Computed values

Compound; Space group; System; Theory; Remark; Result
TaTiRu3Co3; P4mm; -; SevenNet-0 (machine-learned potential); -; ΔHf -0.23 eV per atom
MgCaSe2; R3m; -; r2SCAN; -; electron effective mass m* 0.25 mₑ
KLiO; Cmce; -; DD-RSH-CAM; -; computed Eg (direct) 6.242 eV
Cd4AsPAt2; I-4; -; PBEsol; -; electron effective mass m* 0.04 mₑ
Cd2HgBe2Se5; R3m; -; HSE06; -; computed band gap 1.40 eV
ordered Ga0.25In0.5Al0.25N; Cmmm; -; HSE06; -; atomic volume 11.0 Å^3/atom
Ba2TiOS3; Immm; -; r2SCAN; "doubtful: two programs disagree under PBEsol; without LO-TO splitting"; highest phonon wavenumber at q = 0 (without LO–TO splitting) 352 cm⁻¹
Rh3PtGa2; P-3m1; -; PET-OMat-S (machine-learned potential); -; "G_Hill 36.56 GPa; VRH Young's modulus 103.2 GPa; elastic stiffness c11 261.6 GPa; elastic stiffness c12 202.5 GPa; elastic stiffness c13 121.6 GPa; elastic stiffness c33 319.3 GPa"
H2HgF4; C2/m; -; HSE06+D3; -; softest optical mode frequency at q = 0 (negative if unstable) 81.81 cm⁻¹
CoAuBi3; P21/m; +2% biaxial strain in the (001) plane; HISS+SOC; -; density of electronic states g(E) within roughly 0.2 eV on either side of the Fermi level 0.310 states/eV per atom
Ge4O2SBr2; C2/m; -; r2SCAN; -; electron effective mass m* 0.39 mₑ
zinc-blende Si0.5Ge0.5; -; ε_[110] = +1%, uniaxial; GFN1-xTB (tight binding); -; "strain energy 0.708 meV/atom; applied uniaxial stress (σ > 0 for tension) 1.024 GPa"
NaGeAs; R3m; -; PBEsol; -; "elastic stiffness c33 55.29 GPa; elastic stiffness c44 14.56 GPa; VRH Poisson's ratio 0.242; longitudinal sound velocity vl (polycrystalline) 4.119 km/s; vt (polycrystal) 2.404 km/s; θD from the mean sound velocity 277.7 K"
Mg2Zn3CdS2Se4; P1; (100) biaxial strain, ε∥ = -4.5%, ε⊥ = 0; EV93; -; computed band gap 2.71 eV
ZrWTiN2; Cc; -; r2SCAN; -; mean distance between the titanium site and the 4 closest atoms 2.116 Å
PbHgTeSe; Cm; -; PBEsol; -; softest optical mode frequency at q = 0 (negative if unstable) 15.22 cm⁻¹
ZnAlAsS; R3m; -3.6% biaxial strain in the (0001) plane; HSE06; -; computed Eg (direct) 2.209 eV
TiSnPtS6; R3; at a pressure of 4 GPa; rVV10; -; atomic volume 19.5 Å^3/atom
Mo3AlGa2Sb3; Fmm2; -; PBEsol+DMFT; -; computed band gap 0.00 eV
Nb2PtS4Se2; P3m1; -; SCAN; -; density of electronic states g(E) within roughly 0.2 eV on either side of the Fermi level 0.474 states/eV per atom
AuBiS2; R-3m; +0.75% (0001) biaxial strain; PET-OMat-S (machine-learned potential); -; softest optical mode frequency at q = 0 (negative if unstable) 39.32 cm⁻¹
ordered Mg0.25Cd0.25Hg0.5S; I-42m; in the unit cell of MgCdHg2Se4; r2SCAN; -; computed Eg (direct) 0.825 eV
SrBe2PAs; I4mm; -; PET-OMAD-S (machine-learned potential); -; incompressibility 73 GPa
ZnAsS; Pmn2_1; -; r2SCAN; -; "density of electronic states g(E) within roughly 0.2 eV on either side of the Fermi level 0.312 states/eV per atom; direction-averaged Drude plasma frequency 4.492 eV; direction-averaged ρλ 17.67 10⁻¹⁶ Ω m²"